Calculated properties

With vdW-DF3-opt2, we obtain for Bi3AlSe6 [R3m] a cell volume per atom of 27 A^3/atom.

Calculations on monoclinic Cd2Hg2Se3Te [Pm, No. 6] (-1.5% (100) biaxial strain) with DFT-PBEsol yield a strain energy of 3.365 meV per atom and an average in-plane stress (tensile positive) of -1.210 GPa.